monoclinic Sc<sub>6</sub>Sb<sub>3</sub>AsSe<sub>2</sub>(010) (space group C2/m, monoclinic), 17.7 Å film / HSE06 / density of states within about 0.2 eV of the Fermi level: 0.316 states/eV per atom